Simulation summary

At the DFT (LDA) level, Sr4CaCdPNBi2 (P4mm) shows a Debye temperature from elastic wave velocities of 242.5 K.
At the MACE-MPA-0 (machine-learned potential) level, ReW2Ni12 (I4/m) shows a Debye temperature from elastic wave velocities of 437.3 K.
At the DFT-PBEsol level, orthorhombic IrRh₂Al₄ (Cmmm, no. 65) shows a Debye temperature from elastic wave velocities of 441.7 K.
According to DFT-PBEsol, LaZrNbN3 (P21/m) has a Debye temperature from elastic wave velocities of 558.6 K.